Q: What does DFT (PBEsol) give for Pu (P21/m, no. 11) (remark: doubtful)?
A: The shortest distance from Pu to another atom is 2.372 Å.